amorphous InGaZnO₄, Ga atom (bonded to 4 O; to 5 O without the defect; 2.16 Å from the defect) at an O vacancy holding one H (charge +1; as H on metal; the missing O was bonded to 1 In, 2 Ga and 1 Zn; nearest metals Zn at 2.0 Å, Ga at 2.2 Å, In at 2.3 Å, Zn at 3.3 Å and Ga at 3.4 Å) by r²SCAN (remark: such values missed their lab check; a learned potential made the glass; includes a lasting rearrangement of the glass) => ⁷¹Ga C_Q 21.8 MHz, quadrupolar asymmetry 0.33
amorphous InGaZnO_x (In/Ga/Zn molar ratio 1/3/2), Ga atom (bonded to 4 O at 1.83 to 1.91 Å), defect-free, melt-quenched sample 5 by r²SCAN (remark: such values missed their lab check; a learned potential made the glass; the sign means little, as η is near 1) => ⁷¹Ga C_Q -11.2 MHz, quadrupolar asymmetry 0.99
amorphous In-Ga oxide (In:Ga = 1:1), Ga atom (bonded to 5 O; 3.71 Å from the defect) at an O vacancy holding one H (charge -1; as H on metal; the missing O was bonded to 1 In and 2 Ga; nearest metals Ga at 1.9 Å, Ga at 2.0 Å, In at 2.2 Å, In at 3.1 Å and Ga at 3.2 Å) by LAK on r²SCAN geometries (remark: such values missed their lab check; a learned potential made the glass; it may ionize in a larger cell; metals trap two of the electrons, and in HSE06 such forms are almost never as stable as charge +1) => ⁷¹Ga C_Q 17.4 MHz
amorphous Ga₂O₃, Ga atom (bonded to 4 O; 3.52 Å from the defect) at an O vacancy (charge +2; the missing O was bonded to 3 Ga; nearest metals Ga at 2.6 Å, Ga at 2.8 Å, Ga at 2.8 Å, Ga at 3.0 Å and Ga at 3.2 Å) by LAK on r²SCAN geometries (remark: such values missed their lab check; a learned potential made the glass; the sign means little, as η is near 1) => ⁷¹Ga C_Q 6.1 MHz
amorphous InGaZnO_x (In/Ga/Zn molar ratio 2/3/1), Ga atom (bonded to 4 O at 1.83 to 1.86 Å), defect-free, melt-quenched sample 2 by r²SCAN with semicore states (remark: such values missed their lab check; a learned potential made the glass; the sign means little, as η is near 1) => ⁷¹Ga C_Q 11.3 MHz
amorphous InGaZnO_x (In/Ga/Zn molar ratio 2/2/1), Ga atom (bonded to 4 O at 1.83 to 1.88 Å) (the higher in coupling of 2 such), defect-free, melt-quenched sample 1 by r²SCAN (remark: such values missed their lab check; a learned potential made the glass) => ⁷¹Ga C_Q -11.8 MHz, quadrupolar asymmetry 0.77
amorphous In-Ga-Zn oxide (In:Ga:Zn = 1:1:2), Ga atom (bonded to 4 O at 1.82 to 1.84 Å), defect-free, quenched sample 5 by r²SCAN (remark: such values missed their lab check; a learned potential made the glass) => ⁷¹Ga C_Q -7.3 MHz, quadrupolar asymmetry 0.81
amorphous InGaZnO_x (In/Ga/Zn molar ratio 2/1/3), Ga atom (with a share of the trapped electrons; neighbours O at 1.80, 1.88 and 1.91 Å; nearest metal In at 2.87 Å; 1.67 Å from the defect) at an O vacancy (charge 0; the missing O was bonded to 2 In, 1 Ga and 1 Zn; nearest metals Ga at 1.7 Å, In at 2.1 Å, In at 2.4 Å, Zn at 2.7 Å and Zn at 2.9 Å) by r²SCAN (remark: such values missed their lab check; a learned potential made the glass; it may ionize in a larger cell) => ⁷¹Ga C_Q -13.8 MHz, quadrupolar asymmetry 0.29
amorphous oxide of In and Ga in the atomic ratio 2:1, Ga atom (bonded to 4 O; 3.29 Å from the defect) at interstitial H (charge -1; as H on metal; nearest metals Ga at 1.8 Å, In at 1.8 Å, In at 2.9 Å, Ga at 3.0 Å and Ga at 3.3 Å) by HSE06 on r²SCAN geometries (remark: such values missed their lab check; a learned potential made the glass; usually not the lowest form at this charge) => ⁷¹Ga C_Q 23.2 MHz
amorphous oxide of In and Ga in the atomic ratio 3:1, Ga atom (bonded to 5 O; 2.66 Å from the defect) at an O vacancy holding two H (charge +2; as one H on metal and a hydroxyl; the missing O was bonded to 1 In and 2 Ga; nearest metals In at 1.8 Å, Ga at 1.8 Å, Ga at 2.7 Å, Ga at 2.9 Å and Ga at 3.5 Å) by r²SCAN (remark: such values missed their lab check; a learned potential made the glass) => ⁷¹Ga C_Q 14.1 MHz, quadrupolar asymmetry 0.79
amorphous oxide of In and Ga in the atomic ratio 1:5, Ga atom (bonded to 6 O at 1.93 to 2.06 Å), defect-free, melt-quenched sample 2 by LAK on r²SCAN geometries (remark: such values missed their lab check; a learned potential made the glass) => ⁷¹Ga C_Q -4.3 MHz
amorphous oxide of Ga and Zn in the atomic ratio 5:1, Ga atom (bonded to 5 O; 2.59 Å from the defect) at an O vacancy holding two H (charge +2; as one H on metal and a hydroxyl; the missing O was bonded to 2 Ga and 2 Zn; nearest metals Ga at 1.8 Å, Zn at 2.2 Å, Ga at 2.3 Å, Zn at 2.5 Å and Ga at 3.2 Å) by r²SCAN (remark: such values missed their lab check; a learned potential made the glass) => ⁷¹Ga C_Q 8.4 MHz, quadrupolar asymmetry 0.25